First-principles data

We ran r2SCAN meta-GGA on a pair made of an aluminum-on-hafnium substitution and an aluminum-on-zirconium substitution (AlHf–AlZr) in HfZrO4 (hafnium zirconate) in Pc (polar orthorhombic phase, alternating Hf/Zr (001) layers, charge state -2) (remark: such values missed their lab check) and found that its initial-state O 1s binding-energy shift from the perfect crystal (one atom 1.4 Å from the defect's centre) is -1.17 eV, its initial-state O 1s binding-energy shift from the perfect crystal (one atom 1.7 Å from the defect's centre) is -0.51 eV, its initial-state O 1s binding-energy shift from the perfect crystal (one atom 2.2 Å from the defect's centre) is -0.42 eV, its initial-state O 1s binding-energy shift from the perfect crystal (one atom 2.4 Å from the defect's centre) is -0.47 eV, its initial-state O 1s binding-energy shift from the perfect crystal (one atom 2.6 Å from the defect's centre) is -0.42 eV and its initial-state O 1s binding-energy shift from the perfect crystal (one atom 2.7 Å from the defect's centre) is -0.70 eV.